First-principles data

## HRhS$_2$ [Pmn2$_1$], nanosheet, layer count 1
evGW0@r2SCAN results
calculated smallest direct gap: 1.791 eV